r²SCAN on r²SCAN+rVV10 geometries run on adsorbate-free Ir(111), surface Ir atom (bonded to 9 Ir, and to Cl and Ti of the adsorbate; 0.1 Å above the adsorbate-free surface's top heavy atom; one of 2 alike) beside the adsorbed product of the step TiCl4 → TiCl3* + Cl*, adsorbed at an areal density of 0.98/nm² (remark: the product may have lower forms) finished: Q_Bader of Ir (ground state) = -0.02 e, final-state Bader charge of Ir, including the core-hole charge = -0.17 e, spread of the Ir 4f7/2 initial-state shifts across like atoms (highest minus lowest) = 0.08 eV